Calculations on platinum at the gallium position in Nb2GaC MAX phase [P6_3/mmc] (1 in 8) with hybrid DFT (HSE06) (remark: doubtful) yield a ΔE_sub of -0.1 eV.
Calculations on rhombohedral Gd2CCl [R-3m] with BEEF-vdW yield a density of states N(E) averaged over approximately EF ± 0.2 eV of 0.505 states/eV per atom, an avg. Fermi velocity vF of 3.554 10⁵ m/s, a spin polarization around the Fermi energy of -33.39 % and a maximum spin magnetic moment on a single atom of 6.817 Bohr magnetons.
Calculations on the (100) surface of VAu [P21/m] (10.9 Å film) with DFT-PBEsol yield a work function φ of 4.4 eV.
Calculations on tungsten at the vanadium position in triclinic MnBiVO5 [P-1] (1 in 4) with EV93 yield a calculated energy of the lowest unoccupied state relative to the highest occupied state of 0.283 eV.